Simulation summary

an isolated pair of neutral Ba and Lu atoms (lowest electronic state found, relative to the separate atoms) was studied in scalar-relativistic LDA (remark: not checked against measurements), where its E_int at R = 1.5 Å equals 39.25 eV, its E_int at R = 1.6 Å equals 26.77 eV, its E_int at R = 1.8 Å equals 12.25 eV, its E_int at R = 2 Å equals 5.440 eV, its E_int at R = 2.2 Å equals 2.081 eV and its E_int at R = 2.4 Å equals 0.393 eV.
Within ωB97M(2) with measured sublimation enthalpies, the reaction Rh(cod)Cp(g) + 35/2 H2(g) → Rh(s) + 13 CH4(g) (cod: 1,5-cyclooctadiene) (remark: the same calculation in ωB97M-V missed its lab check) is found to have a ΔH_r at 298 K of -12.50 eV.
Within rev-vdW-DF2//r2SCAN+rVV10, the reaction HF(g) → F(surface) + 1/2 H2(g) on initially clean Al(111) after adsorption of 3.6 F atoms per nm² (0.83 nm^2 surface supercell) (remark: r2SCAN+rVV10 missed its lab check; a rebuilt layer, which a real surface needn't reach) is found to have a cumulative average reaction energy up to this coverage, starting from zero of -1.52 eV.
the reactant complex of the gas-phase reaction MoH2Cp2 + HOSiH2OSiH2OH → MoH(OSiH2OSiH2OH)Cp2 + H2 (singlet; path: proton relay through the neighboring OH; second reactant: a molecular model of a pair of neighbouring silanols; surface modeled: silica) was studied in PW6B95-D3(BJ)//ωB97X-D3(BJ) (remark: not checked against measurements), where its enthalpy change from the free reactants at 298 K equals -59.1 kJ/mol.
the reaction TaCl5* + AlH2* → TaCl4* + AlH2Cl* on Al-terminated Al3Ta(110) was studied in r2SCAN+rVV10//rev-vdW-DF2 (remark: the same calculation in rev-vdW-DF2 missed its lab check), where its E_a relative to separately adsorbed reactants equals 0.04 eV.
polar orthorhombic (Pca21) Hf0.25Zr0.75O2 (stress-free, one quasi-random Zr24Hf8O64 cell, single domain, axis 1 the long one and 3 along the polarization as counted from fluorite) was studied in DFT (r2SCAN) (remark: not checked against measurements), where its stiffness matrix element C11 equals 365 GPa, its stiffness matrix element C22 equals 396 GPa, its stiffness matrix element C33 equals 388 GPa, its stiffness matrix element C23 equals 128 GPa, its stiffness matrix element C13 equals 106 GPa and its stiffness matrix element C12 equals 140 GPa.
An O atom (bonded to 1 In and 3 Ga; to 1 In and 2 Ga without the defect; 3.63 Å from the defect) at an O vacancy (charge +2; the missing O was bonded to 1 In, 1 Ga and 2 Zn; nearest metals Zn at 2.2 Å, Zn at 2.4 Å, In at 2.4 Å, Ga at 3.0 Å and In at 3.6 Å) in amorphous InGaZnO4 was studied in LAK on r2SCAN geometries (remark: such values missed their lab check; a learned potential made the glass; includes a lasting rearrangement of the glass), where its ¹⁷O C_Q equals 2.95 MHz.
Within ωB97X-D3(BJ), gaseous GaH2Ph (name: dihydrido(phenyl)gallium) is found to have a Ga partial atomic charge (Hirshfeld) of 0.42 e, a Hirshfeld atomic charge of each terminal H bound to the Ga centre of -0.14 e and a Hirshfeld charge on the phenyl ligand of -0.15 e.
A vacancy of Ga in β-Ga2O3 (C2/m) (charge +1, spin 1, on the Ga site with 4 O at a mean 1.84 Å, about C1 symmetry, nucleus: O with 1 O at 1.31 Å and 1 Ga at 1.99 Å, 5.6 Å from the atom with the most spin) was studied in r2SCAN on HSE06 geometries (remark: a lower, rearranged state exists; the state is in doubt; in a test radical the isotropic part was over 25% off the all-electron value), where its isotropic hyperfine parameter a for ¹⁷O equals -28.4 MHz and its anisotropic ¹⁷O hyperfine coupling constant b (A∥ = a + 2b) equals -34.4 MHz.
Within DFT (r2SCAN), an O atom (of a hydroxyl; neighbours Zn at 1.97 Å (which has 4 O), In at 2.14 Å (5 O); H at 0.970 Å; 0.97 Å from the defect) at interstitial H (charge +1; as a hydroxyl; nearest metals Zn at 2.5 Å, Zn at 2.5 Å, In at 2.7 Å, Ga at 2.9 Å and Zn at 3.0 Å) in a-InGaZnO (In:Ga:Zn = 1:3:6) (remark: such values missed their lab check; a learned potential made the glass; the structure isn't a minimum in HSE06; the sign means little, as η is near 1) is found to have a ¹⁷O C_Q of 7.36 MHz and an asymmetry parameter of the nuclear quadrupole interaction of 0.89.
gaseous Ru(O)H (name: hydridooxoruthenium) was studied in ωB97M-V//ωB97X-D3(BJ) (remark: the doublet is spin-contaminated, so the true gap may differ much), where its E_elec(S = 1/2) − E_elec(S = 3/2) equals 0.33 eV.
a-Al2O3/a-InGaZn4O7 interface with a nearby oxygen vacancy (at a depth of 0.7 Å in amorphous Al2O3 from interface 1, with 2 Al and 1 Zn nearest neighbors, E_F = E_VBM of a-InGaZn4O7, relative to molecular O2) was studied in DFT (r2SCAN) (remark: one site in one model; includes a wider rearrangement of the stack; not converged with the cell's size; a lower structure may be missing; not checked against measurements), where its defect formation energy E_f for q = +2 equals 1.23 eV.
An In atom (bonded to 6 O; 3.54 Å from the defect) at interstitial H (charge -1; as a hydroxyl; nearest metals In at 2.6 Å, In at 2.7 Å, In at 3.0 Å, In at 3.2 Å and In at 3.2 Å) in amorphous In2O3 was studied in DFT (r2SCAN) (remark: not checked against measurements; a learned potential made the glass; it may ionize in a larger cell; metals trap two of the electrons, and in HSE06 such forms are almost never as stable as charge +1; includes a lasting rearrangement of the glass; without the cell's charged background, about 0.2 eV higher per unit of positive charge; with the core hole its sign may differ), where its initial-state In 1s core-level binding energy shift relative to the In average in the defect-free film equals -0.12 eV and its initial-state ΔBE(In 1s) vs. the same atom without the defect equals 0.04 eV.
The reaction PH3(g) → PH2* + H* (dissociative adsorption) at the two atoms of one dimer (bare Ge and bare Ge) on otherwise Cl-passivated Ge(001)-2×1 surface (periodic surface cell, 2.56 nm²) was studied in r2SCAN+rVV10, where its P-Ge bond length of the newly formed bond in the product equals 2.32 Å and its H-Ge bond length of the newly formed bond in the product equals 1.53 Å.
A surface O atom (bonded to H and Si, and to Ge of the adsorbate; donating an H bond to O; level with the adsorbate-free surface's top heavy atom) beside intact adsorbed GeCl2 on (101) surface of α-cristobalite SiO2 with a single-silanol density of 4.9 nm⁻² (0.61 nm⁻² coverage) was studied in r2SCAN on r2SCAN+rVV10 geometries, where its Bader effective charge of oxygen in the ground state equals -1.51 e and its Bader charge of O with the core hole (hole charge included) equals -1.06 e.
An O atom (bonded to 1 In, 1 Ga and 1 Zn; 2.49 Å from the defect) at an O vacancy holding one H (charge +1; as H on metal; the missing O was bonded to 1 In, 1 Ga and 1 Zn; nearest metals Ga at 1.6 Å, In at 2.1 Å, Zn at 2.4 Å, Zn at 3.2 Å and Zn at 3.3 Å) in amorphous In-Ga-Zn oxide (In:Ga:Zn = 1:1:2) was studied in LAK on r2SCAN geometries (remark: such values missed their lab check; a learned potential made the glass), where its ¹⁷O C_Q equals 5.13 MHz.
Within r2SCAN+rVV10, HNEt2 adsorbed on bare CoSi2(111), ending in a Si-Co-Si trilayer (not dissociated, surface concentration 0.91E14 cm-2) is found to have an adsorption-induced deformation energy of the surface of 0.07 eV, an adsorbate distortion energy of 0.24 eV, an interaction energy (E_int) of the distorted fragments, adsorbate and surface of -1.87 eV and an E_ads,nl (nonlocal dispersion part of the adsorption energy) of -0.43 eV.
Oxygen at an interstitial site in β-trisilicon tetranitride (q = -2) was studied in hybrid DFT (HSE06), where its on-site force constant of O along the softest direction equals 9.5 eV/Å², its on-site force constant of O along the intermediate principal axis equals 20.3 eV/Å² and its largest eigenvalue of the on-site force-constant matrix of O equals 24.7 eV/Å².
Within optB88-vdW//r2SCAN+rVV10, the reaction Ru(C6H6)(chd) → Ru(C6H6)* + chd (Ru(C6H6)(chd) = (benzene)(1,3-cyclohexadiene)ruthenium) on AlN(0001), with NH2 on three in four of the top Al atoms and NH3 on the rest (1.00 nm² cell) (remark: not checked against measurements; the polar slab has an unscreened field) is found to have a reaction energy from the separated reactants to the adsorbed products of 1.42 eV, an overall reaction energy, separated reactants to separated products of 2.22 eV and an energy required to desorb the gaseous product of 0.80 eV.
Within binary-encounter-Bethe (BEB) theory on Hartree-Fock orbitals with an ωB97M-V threshold, gaseous ZrF(OH)2 (name: fluorodihydroxozirconium) (remark: not checked against measurements; Hartree-Fock's electronic state may differ from DFT's) is found to have a total electron-impact ionization cross section Q_ion(8 eV) of 0.165 Å², a total electron-impact ionization cross section Q_ion(10 eV) of 0.494 Å², a total electron-impact ionization cross section Q_ion(12 eV) of 0.769 Å², a total electron-impact ionization cross section Q_ion(15 eV) of 1.30 Å², a total electron-impact ionization cross section Q_ion(20 eV) of 2.81 Å² and a total electron-impact ionization cross section Q_ion(30 eV) of 5.28 Å².
(dimethylamino)dimethyl(3,3,3-trifluoropropyl)silane adsorbed on bare Cu(111) surface (simulation cell cross-section 0.88 nm²) was studied in r2SCAN+rVV10 (remark: crowded by its periodic images), where its nearest-neighbour distance from the molecule's N to surface Cu equals 2.35 Å, its maximum Si-N bond elongation upon adsorption equals 4 % and its net Bader charge of the adsorbed molecule equals -0.04 e.
Within r2SCAN+rVV10, tetragonal (P42/nmc) Hf0.75Zr0.25O2 with uncompensated vacancies on 1.56% of the O sites (stress-free, one quasi-random Hf24Zr8O63 cell) (remark: this method missed its lab check; functionals disagree widely) is found to have a one third of the trace of the static dielectric tensor at fixed strain of 68.8, a lowest principal static dielectric constant at constant strain of 17.4, a middle eigenvalue of the static dielectric tensor at fixed strain of 92.6 and a largest eigenvalue of the static dielectric tensor at fixed strain of 96.3.
Within PBE0-D3(BJ)/SMD//B3LYP-D4 with no outer waters, the aqueous conversion of [Ga(C3H2O4)2(H2O)2]⁻ (octahedral, singlet, ligand bound by 4 carboxyl O) to [Ga(C3H2O4)(C3H3O4)(OH)(H2O)2]⁻ (octahedral, singlet, ligand bound by 3 carboxyl O, protonated at carboxyl O) (balanced by liquid water; ligand, in any protonation state: malonate) (remark: not checked against measurements) is found to have a standard Gibbs energy difference (products − reactants) at 25 °C of 29.5 kJ/mol.
Within RPBE + transition-state theory with r2SCAN vibrations, Al3Y (P63/mmc) (stoichiometric crystal) (remark: the same calculation in r2SCAN missed its lab check on diffusion in compounds; a lower path may exist) is found to have a diffusion activation energy Q of Y in the c direction at 300 °C (net atomic transport, not tracer) of 4.42 eV, a base-10 logarithm of the net-transport diffusion coefficient of yttrium along [001], as distinct from its tracer value, in cm²/s at 100 °C of -57.5, a base-10 logarithm of the net-transport diffusion coefficient of yttrium along [001], as distinct from its tracer value, in cm²/s at 300 °C of -36.6 and a base-10 logarithm of the net-transport diffusion coefficient of yttrium along [001], as distinct from its tracer value, in cm²/s at 400 °C of -30.8.